Within DFT (LDA), anatase (TiO2)_16 containing 1 substitutional C at Ti positions (stress-free, space group P1, the ideal anatase cell's axes a ≤ b) (remark: the same calculation in PBEsol on the r2SCAN+rVV10 structure missed its lab check) is found to have an ε_∞ along a of 6.57, a high-frequency relative permittivity ε_∞ in the b direction of 6.25 and an optical-frequency dielectric constant for E ∥ c of 5.92.

Within PBEsol on r2SCAN+rVV10 geometries, perovskite BaZrO3:Hf (6 Hf_Zr per 8 f.u.) (one stress-free SQS supercell, P4/mmm symmetry, a_pc ≤ b_pc ≤ c_pc) (remark: this method missed its lab check) is found to have an ε_∞ along a of 4.78, a high-frequency relative permittivity ε_∞ in the b direction of 4.78 and an optical-frequency dielectric constant for E ∥ c of 4.78.

the 8-formula-unit SrZrO3 perovskite supercell with 1 Sc substituted for Zr and 1 F for O (lowest-energy config. found, stress = 0, SG P1, pseudocubic a ≤ b ≤ c) was studied in DFT (LDA) (remark: the same calculation in PBEsol on the r2SCAN+rVV10 structure missed its lab check), where its ε_∞ along a equals 4.46, its high-frequency relative permittivity ε_∞ in the b direction equals 4.59 and its optical-frequency dielectric constant for E ∥ c equals 4.59.

(La, Sb) co-doped rutile TiO2 with 1 La and 1 Sb on Ti sites in 16 formula units (stress-free P1 cell, most stable atomic arrangement found, axes from the ideal rutile unit cell (a ≤ b)) was studied in DFT-PBEsol (remark: the same calculation in PBEsol on the r2SCAN+rVV10 structure missed its lab check; the rutile cell is partly reconstructed; the rutile cell can't hold a distortion that may lower it), where its ε_∞ along a equals 6.54, its high-frequency relative permittivity ε_∞ in the b direction equals 6.59 and its optical-frequency dielectric constant for E ∥ c equals 7.59.